First-principles data

## La₁₂AlSn₃ (P4/mmm, #123)
DFT (r2SCAN) results
average DOS within approximately ±0.4 eV of the Fermi level: 1.156 states/eV per atom

## Pd₂CuAl₄ (P4/mmm, #123), substitutional Ge impurity at the Al site, substitution level 1/16
hybrid DFT (HSE06) results
average DOS within approximately ±0.4 eV of the Fermi level: 0.245 states/eV per atom